* gas-phase reaction Ir(CH2CHCHCH2)Cp → Ir(CH2CHCHCH2) + Cp: optB88-vdW//PBE0-D3(BJ) (remark: not checked against measurements) ΔHr(T = 298 K) 477.2 kJ/mol
* gas-phase reaction SiBr(CH3)3 → C2H6 + SiBrCH3: rev-vdW-DF2//PBE0-D3(BJ) (remark: not checked against measurements) ΔHr(T = 298 K) 223.9 kJ/mol
* gas-phase reaction SiH3OCH3 → SiHOCH3 + H2: r²SCAN-D4//PBE0-D3(BJ) (remark: not checked against measurements) ΔHr(T = 298 K) 191.3 kJ/mol
* gas-phase reaction SiCl3N(C(CH3)(NCH(CH3)2))(CH(CH3)2) → SiCl3N(C(CH3)(NCH(CH3)2))(CHCH3) + CH3: PBE0-D3(BJ) (remark: not checked against measurements) ΔHr(T = 298 K) 304.4 kJ/mol, entropy of reaction at 298 K and 1 bar 188 J/(mol K)
* gas-phase reaction TeEt2 + NH3 → TeEt(NH2) + C2H6: CCSD(T)//PBE0-D3(BJ) (remark: not checked against measurements) 298 K reaction enthalpy 21.5 kJ/mol
* gas-phase reaction Mo(NMe2)4 + HF → MoF(NMe2)3 + HNMe2: r²SCAN-D4//PBE0-D3(BJ) (remark: not checked against measurements) 298 K reaction enthalpy -50.4 kJ/mol
* the gas-phase silylation Cu(acac)2 + SiH4 → Cu(SiH3)(acac) + Hacac, Hacac: acetylacetone (enol), acac: acetylacetonate: PW6B95-D3(BJ)//ωB97X-D3(BJ) (remark: not checked against measurements) ΔHr(T = 298 K) 123.2 kJ/mol
* gas-phase reaction Sb(OiPr)3 + H2O → Sb(OH)(OiPr)2 + iPrOH: ωB97M-V//PBE0-D3(BJ) (remark: not checked against measurements) 298 K reaction enthalpy 2.8 kJ/mol, reaction free energy at 298 K and 1 bar -9 kJ/mol, reaction free energy at 500 K and 1 bar -19 kJ/mol, reaction free energy at 700 K and 1 bar -29 kJ/mol
* the gas-phase reaction Hf(CH3)2Cp2 + Si(OH)(OSiH3)3 → Hf(CH3)Cp2(OH) + Si(CH3)(OSiH3)3, second reactant: a molecular model of a lone silanol; surface modeled: silica: ωB97M-V//ωB97X-D3(BJ) (remark: not checked against measurements) ΔHr(T = 298 K) -51.9 kJ/mol, reaction Gibbs free energy (T = 100 °C, p = 1 bar) -45.5 kJ/mol, reaction Gibbs free energy (T = 200 °C, p = 1 bar) -44.3 kJ/mol, reaction Gibbs free energy (T = 300 °C, p = 1 bar) -43.2 kJ/mol, reaction Gibbs free energy (T = 400 °C, p = 1 bar) -42.2 kJ/mol
* gas-phase reaction Al(CH3CH(CH3)O)(CH3)2 → Al(CH3CHO)(CH3)2 + CH3: CCSD(T)//PBE0-D3(BJ) (remark: not checked against measurements) ΔHr(T = 298 K) 357.0 kJ/mol
* the gas-phase reaction HfCp(OiPr)3 → HfCp(OH)(OiPr)2 + propene: PBE0-D3(BJ) (remark: not checked against measurements) 298 K reaction enthalpy 79.9 kJ/mol, entropy of reaction at 298 K and 1 bar 198 J/(mol K)
* gas-phase reaction Al(CH3CH(CH3)O)(CH3)2 + cyclo[NHSiH2NHSiH2] → Al(NHSiH2NHSiH2OCH(CH3)2)(CH3)2, second reactant: a molecular model of a silazane ring of two Si; surface modeled: silicon nitride: PBE0-D3(BJ)//ωB97X-D3(BJ) (remark: not checked against measurements; the new group bends back onto the metal, which a surface may not allow; a structure keeps a stray imaginary mode; the bond is only partly broken in the product) ΔHr(T = 298 K) -170.5 kJ/mol
* gas-phase protolysis Al(CH3CH(CH3)O)(CH3)2 + HCl → Al(CH3)2Cl + CH3CH(CH3)OH: PW6B95-D3(BJ)//ωB97X-D3(BJ) ΔHr(T = 298 K) -29.0 kJ/mol
* gas-phase protolytic ligand exchange between TiF4 and (CH3)3CNH2 forming Ti((CH3)3CNH)F3 and HF: PBE0-D3(BJ)//ωB97X-D3(BJ) (remark: the same calculation in ωB97M-V missed its lab check on transition metals' reaction enthalpies) ΔHr(T = 298 K) 70.8 kJ/mol
* the gas-phase reaction Si(CH3)3(OC(CF3)(CHC(CF3)(O))) → Si(CH3)3(OC(CF3)(CHCO)) + CF3: PBE0-D3(BJ) (remark: not checked against measurements) ΔHr(T = 298 K) 322.4 kJ/mol, entropy of reaction at 298 K and 1 bar 208 J/(mol K)
* the gas-phase reaction GaH2(vinyl) → GaH3 + C2H2: ωB97M(2)//PBE0-D3(BJ) (remark: not checked against measurements) 298 K reaction enthalpy 169.4 kJ/mol